{"compound": "TiVN", "space_group": "Pnma", "method": "r2SCAN", "elastic shear modulus [GPa]": 147, "E-modulus [GPa]": 366}
{"compound": "Ba3Nd2O6", "space_group": "R-3", "method": "r2SCAN", "remark": "4f moments left out", "magnetization M [μB/atom]": 0.00}
{"compound": "NiAsP", "space_group": "Cc", "method": "PBE", "formation energy from the elements [eV per atom]": -0.25}
{"compound": "GdCu2Si2", "space_group": "I4/mmm", "method": "r2SCAN", "elastic shear modulus [GPa]": 80.3, "E-modulus [GPa]": 198}
{"compound": "HfNbSCl7", "space_group": "P-1", "method": "r2SCAN+rVV10", "magnetization M [μB/atom]": 0.00}
{"compound": "LaZn2", "space_group": "Fd-3m", "method": "PBE", "elastic shear modulus [GPa]": 32, "E-modulus [GPa]": 80}
{"compound": "Al3BC", "space_group": "P63/mmc", "method": "PBE", "magnetization M [μB/atom]": 0.00}
{"compound": "Li3SrReN3", "space_group": "R-3", "method": "HSE06", "computed electronic band gap [eV]": 1.78}
{"compound": "CaCu2As2", "space_group": "I4/mmm", "method": "r2SCAN+rVV10", "cell volume per atom [Å3/atom]": 17.6}
{"compound": "Ca2LuF7", "space_group": "C2/c", "method": "r2SCAN", "formation energy from the elements [eV per atom]": -4.25}
{"compound": "KLaGeSe4", "space_group": "P21", "method": "r2SCAN", "cell volume per atom [Å3/atom]": 30.6}
{"compound": "CsVF6 (cesium hexafluorovanadate(V))", "space_group": "R-3", "method": "r2SCAN+U", "cell volume per atom [Å3/atom]": 17.0}